RPBE//r2SCAN+rVV10 gives the etch step (*O)2Si(OH)2 + HF(g) + MeOH(g) → (*O)2SiF(OH) + CH3OH(g) + H2O(g) (HF replacing OH, with MeOH as the proton's relay) on α-quartz SiO2(0001) with 9.7 geminal silanols per nm² (1.44 nm² cell) (remark: r2SCAN+rVV10 missed its lab check on barriers) an activation barrier (from the adsorbed state) of 1.08 eV, a transition-state energy (relative to the separated reactants) of 0.59 eV, a reverse barrier (from the adsorbed products) of 1.12 eV and an overall barrier (largest rise from any state to a later one, desorption included) of 1.08 eV.